Calculated properties

## chalcopyrite silver gallium selenide
r²SCAN results
average on-site force constant of Ag: 47 N/m
average on-site force constant of Ga: 148 N/m
average on-site force constant of Se: 130 N/m

## hexagonal La2O3 (P-3m1), holes
PBEsol on HSE06 bands + SOC results
remark: Along at least one direction, the mobility isn't converged; At their thermal speed the carriers would travel less than 0.5 nm between collisions, so transport in bands, which the calculation assumes, doesn't hold
conductivity effective mass along a at 300 K: 4.7 m_e
c-axis conductivity mass at 300 K: 1.3 m_e

## Hg2BeTe3 (Cmc21)
r2SCAN+rVV10 results
constant-volume specific heat capacity at 298 K: 0.177 J/g·K

## Nb3 Te4 (P6_3/m), at 600 K
r2SCAN+rVV10 results
100 × F_cubic/F_harmonic at classical thermal displacements: 23
percentage share of four-phonon interactions in the scattering of heat-conducting phonons: 5
percentage contribution of tunneling to thermal conductivity: 9